First-principles data

| crystal | case | functional | remark | result |
|---|---|---|---|---|
| zirconium disulfide (ZrS2) | neutral sulfur-on-zirconium antisite in a sheet, -0.75% in-plane biaxial strain, 36-atom supercell | DFT-LDA | doubtful | ionization potential 6.66 eV |
| CuPt-ordered GaAlAs2 | silicon replacing gallium, 1 in every 7 substituted | DFT (PBE) | - | computed widest DOS gap near the Fermi level EF 0.579 eV; computed energy gap between occupied and unoccupied states 0.000 eV |